Calculations on O<sub>N</sub> in Al<sub>2</sub>NP (Pmc2<sub>1</sub>, no. 26) (1/16 substitution) with MS0 (remark: doubtful: it includes the strain energy of another functional's geometry) yield a substitution energy of -1.03 eV.

With HSE06, we obtain for the (010) surface of AgCl<sub>7</sub>Cs<sub>2</sub> (I4/mmm, no. 139) (film thickness 15.1 Å) a computed energy band gap of 1.79 eV.

Calculations on Hg<sub>Al</sub> in Al<sub>2</sub>C (P6<sub>3</sub>/mmc, no. 194) (1/36 substitution) with optB88-vdW (remark: doubtful: it includes the strain energy of another functional's geometry) yield a substitution energy of 2.40 eV.

Calculations on Zn<sub>Ga</sub> in GaMg<sub>5</sub>Sn (P4/mmm, no. 123) (1/8 substitution) with PET-OMAD-S (machine-learned potential) yield a substitution energy of 0.20 eV.

Calculations on Ta<sub>V</sub> in CdI2-type vanadium ditelluride (1/9 substitution) with vdW-DF2 yield a mean density of states in a window of roughly ±0.4 eV centred on E<sub>F</sub> of 0.775 states/eV per atom, a spin polarization near the Fermi level of 60.14 % and a largest on-site spin moment of 1.525 μB.

With PBEsol, we obtain for the (010) surface of Br<sub>5</sub>Ca<sub>4</sub>P (C2/m, no. 12) (film thickness 6.2 Å) a surface energy per unit area of 0.59 J m-2.

With HISS, we obtain for Nb<sub>5</sub>RhTa<sub>4</sub> (P4/mmm, no. 123) a mean density of states in a window of roughly ±0.2 eV centred on E<sub>F</sub> of 0.896 states/eV per atom.

With HSE06, we obtain for Se substituting for Te in NaAu3TiTe4 (P-43m) (1 in 16) a computed largest eigenvalue gap in the neighborhood of the Fermi level of 1.390 eV and a computed electronic gap between occupied and empty levels of 1.390 eV.

With r²SCAN+D4, we obtain for V<sub>As</sub> (q = 0) (site 4 of 5) in AlAs<sub>5</sub>Ga<sub>5</sub>P (Cm, no. 8) (relative to the pure elements, supercell of 36 atoms) (remark: doubtful: it includes the strain energy of another functional's geometry) a defect formation energy of 3.96 eV.

Calculations on Ge substituting for Al (site 4 of 4) in In2Al4N3P3 (P3m1) (1 in 12) with HSE06 yield a computed electronic gap between occupied and empty levels of 0.000 eV.

With HSE06, we obtain for the (100) surface of AlGa<sub>3</sub>N<sub>6</sub>Sc<sub>2</sub> (C2/m, no. 12) (film thickness 9.1 Å) an average distance from each atom to its closest neighbor of 2.021 Å, a film thickness t from the outermost nuclear positions of 7.473 Å and a shortest interatomic distance of 1.965 Å.

Calculations on the (110) surface of CNb<sub>6</sub>P<sub>2</sub> (C2/m, no. 12) (film thickness 6.3 Å) with PBEsol yield a surface energy per unit area of 2.90 J m-2.